Simulation summary

| Formula | Space group | Case | Method | Remark | Result | experiment |
|---|---|---|---|---|---|---|
| Sc6NiTe2 | P-62m | (10-10) facet | r2SCAN+rVV10 | - | workfunction 3.4 eV | - |
| BaLa2Ru | R-3m | - | r²SCAN | - | volumetric mass density 5.38 g/cm3; decomposition energy (negative if stable) 85 meV atom⁻¹; crystal binding energy relative to isolated atoms 4.20 eV/atom; Fermi-level density of states 0.56 per eV per atom | - |
| MgCd4S5 | I-4 | - | HSE | - | theoretical band gap 2.5 eV | - |
| Y2AuSn | Amm2 | - | Eliashberg theory (on r2SCAN's linear response, with PBEsol's spin-orbit correction) | - | γ (r2SCAN, with SOC correction if any) 4.17 mJ/(mol K²); Tc (anisotropic Eliashberg, r2SCAN, any SOC correction included) 0.0 K; total EPC strength 0.24; superconducting critical temperature Tc from the isotropic Eliashberg equations 0.0 K; electron–phonon coupling constant times mean square phonon energy (r2SCAN, including any spin–orbit correction) 37 meV²; r2SCAN logarithmically averaged phonon energy ħω_log, with the spin-orbit coupling correction if any 10.2 meV | - |
| KSi3As3 | Pbam | - | Boltzmann equation in r2SCAN | - | off-diagonal share of the lattice thermal conductivity at 300 K from r2SCAN Boltzmann transport 4.92 %; ratio of largest to smallest principal lattice thermal conductivity at 300 K from the phonon Boltzmann equation at the r²SCAN level 11.05; κ_lat along the lowest-conductivity axis (T = 300 K, BTE, r²SCAN) 0.54 W/(m K); mean phonon Γ/ω at 300 K (r2SCAN BTE) 1.57 %; r²SCAN-calculated mean κph at 300 K 2.6 W/(m K) | - |
| BaAg2SnS4 | I222 | - | r²SCAN | - | electron-phonon coupling strength calculated with r2SCAN at a hole concentration of 0.05 per atom 0.218; ω_log (r2SCAN, 0.05 holes/atom) 10.9 meV; superconducting critical temperature Tc at a hole doping of 0.05 per atom (anisotropic theory, r2SCAN) 0.0 K; r2SCAN superconducting transition temperature at a doping of 0.05 holes per atom 0.0 K | - |
| Mg2PbSiAs4 | I-4 | - | r2SCAN+rVV10 | - | ΔHf -0.3 eV/atom | - |
| SrZnIn2Sn | I4mm | - | r²SCAN | - | shear modulus μ 21 GPa; Young's modulus (Y) 54 GPa | - |
| Al2GeO4 | Ama2 | - | r²SCAN | - | shear modulus μ 36 GPa; Young's modulus (Y) 91 GPa | - |
| InAsSe | Pnma | - | perturbation theory (r2SCAN) | - | electronic dielectric constant supplied to AMSET 9.5 | - |
| cristobalite-type boron arsenate | - | - | r2SCAN+rVV10 | - | magnetic moment per atom 0.0 μB per atom | - |
| Y4As3 | R-3m | - | r2SCAN+rVV10 | - | ħω_p,a 2.63 eV; unscreened plasma frequency along b 2.63 eV; unscreened plasma frequency along c 1.09 eV; max. eigenvalue of the ωp tensor 2.63 eV | - |
| SbAsSe3 | P21/c | - | HSE | - | theoretical band gap 1.7 eV | - |
| orthorhombic perovskite strontium zirconium trioxide | Pnma | - | PBE0 | - | static dielectric constant ε0 35 | static permittivity = 31 (ceramic, at 9 GHz, wet-process (coprecipitated) powder) |
| lanthanum zirconium oxide (La2Zr2O7) | Fd-3m | - | HSE | - | theoretical band gap 5.7 eV | - |
| MgGa2N2 | R-3m | - | r²SCAN | - | shear modulus μ 108 GPa; Young's modulus (Y) 262 GPa | - |
| Ag2HgGeSeS3 | Pmn21 | - | HSE | - | theoretical lowest direct bandgap 1.10 eV | - |
| Ta6C3N | R3 | - | Ziman's formula (on r2SCAN's electron-phonon coupling, with PBEsol's spin-orbit correction) | - | d ln ρe-ph/dT at T = 300 K (r2SCAN, SOC-corrected where applicable) 0.402 % per K | - |
| Ga4V2O9 | C2/m | - | r2SCAN+U | - | volumetric mass density 5.40 g/cm3; decomposition energy (negative if stable) 5 meV atom⁻¹ | - |
| SrCaZn | P4/nmm | (105) surface | r²SCAN | - | surface energy per unit area 0.6 J/m^2 | - |
| La5Si2Te2 | Cmce | - | r²SCAN | - | shear modulus μ 25 GPa; Young's modulus (Y) 65 GPa | - |
| Cd2SnGeP4 | I-4 | - | HSEsol | - | magnetic moment per atom 0.0 μB per atom | - |
| CsHg3Bi | I4mm | (103) facet | r2SCAN+rVV10 | perhaps lowered by a distortion | surface energy per unit area 0.4 J/m^2 | - |
| rock-salt thulium mononitride | - | - | r²SCAN | - | shear modulus μ 149 GPa; Young's modulus (Y) 354 GPa | - |